Crystal  Case  Functional  Remark  Result
the reaction RuO(OH)* → RuO* + OH* on Ru(10-11)  -  rev-vdW-DF2  this method puts whole depositions too far uphill  ΔE_rxn (species adsorbed separately) 0.13 eV
surface reaction MoO2I2_ads → MoO2I_ads + I_ads on single-crystal Mo(110)  -  rev-vdW-DF2  this method puts whole depositions too far uphill; a bond is so stretched that an adsorbate may be little more than its pieces  ΔE_rxn (species adsorbed separately) -0.36 eV
amorphous SiO2 surface bearing 4.1 OH groups per nm²  reaction OH* + FC6H4NH2 → C6H5FN* + H2O, 1.45 nm² cell  HSE06-D3(BJ)//r2SCAN+rVV10  not checked against measurements; one patch of a glass that a learned potential made; the slab has a lower form  adsorbed-product state energy with respect to the isolated reactants -0.53 eV; reaction energy including product desorption, relative to the separated reactants -0.03 eV; byproduct desorption energy, E_des 0.49 eV